Al3 Sc5 [P4/mmm, no. 123], neutral point defect Sc_{Al} (site 1 of 2), scandium-rich, 32 atoms/cell by DFT-PBEsol -> formation energy 0.33 eV
Ga1 In2 N3 [R3, no. 146], neutral point defect V_{In} (site 1 of 2), 24-atom supercell, elemental reference states by DFT (LDA) (remark: doubtful: it includes the strain energy of another functional's geometry) -> formation energy 6.65 eV
MnS2 [Pm], neutral S vacancy (site 2 of 4), 24-atom cell, Mn-rich by MACE-MPA-0 (machine-learned potential) (remark: doubtful: it includes the strain energy of another functional's geometry) -> formation energy -0.13 eV
Ag2MnAlS4 [I-4], neutral Ag vacancy (site 2 of 2), 32-atom cell, from the pure elements by MACE-MPA-0 (machine-learned potential) -> formation energy 0.82 eV
Cl3 Cu1 Rb1 [I4/mmm, no. 139], neutral point defect Cl_{Cu} (4-fold site), 30-atom supercell, elemental reference states by SevenNet-l3i5+D3(BJ) (machine-learned potential) -> formation energy 1.56 eV
As2 Fr2 Ge1 [C2/c, no. 15], neutral point defect Ge_{As}, 30-atom supercell, elemental reference states by DFT (r2SCAN) -> formation energy 1.29 eV
Ag1 Bi2 O6 Pt1 [R3, no. 146], neutral point defect B_{i}, 30-atom supercell, elemental reference states by hybrid DFT (HSE06) (remark: doubtful: it includes the strain energy of another functional's geometry) -> formation energy -5.54 eV
Na4 O4 Ti1 [P-1, no. 2], neutral point defect H_{i}, 36-atom supercell, elemental reference states by MACE-MPA-0+D3(BJ) (machine-learned potential) -> formation energy 0.57 eV
As4 Hf1 Pd4 Ti1 Zr1 [P1, no. 1], neutral point defect Zr_{i}, 33-atom supercell, elemental reference states by hybrid DFT (HSE06) (remark: doubtful: it includes the strain energy of another functional's geometry) -> formation energy -1.73 eV
Pt4 Si4 Zr3 [Immm, no. 71], neutral point defect Si_{Zr} (13-fold site), 33-atom supercell, elemental reference states by hybrid DFT (HSE06) (remark: doubtful: it includes the strain energy of another functional's geometry) -> formation energy 4.35 eV
Cu1 La1 Mg1 Zn1 [F-43m, no. 216], neutral point defect V_{Mg}, 32-atom supercell, elemental reference states by DFT-PBEsol (remark: doubtful) -> formation energy 1.89 eV
Hf1 In1 Pd6 [P4/mmm, no. 123], neutral point defect In_{Pd} (next to 4 In and 8 Pd), 32-atom supercell, elemental reference states by MACE-MPA-0 (machine-learned potential) -> formation energy 0.38 eV
Mg1 Pt4 Sc1 Si2 [Amm2, no. 38], neutral point defect Mg_{Si} (9-fold site), 24-atom supercell, elemental reference states by DFT (r2SCAN) -> formation energy 0.77 eV
Ga6 N1 P5 [C222, no. 21], neutral point defect P_{i}, 24-atom supercell, elemental reference states by r2SCAN+D4 -> formation energy 2.67 eV
Ga1 Mo1 Ni14 [P4/mmm, no. 123], neutral point defect V_{Ni} (site 1 of 5), 32-atom supercell, elemental reference states by PET-OMat-S (machine-learned potential) -> formation energy 1.36 eV
SrAlVO5 [C2/c], neutral V vacancy, 32-atom cell, from the pure elements by DFT (r2SCAN) -> formation energy 12.95 eV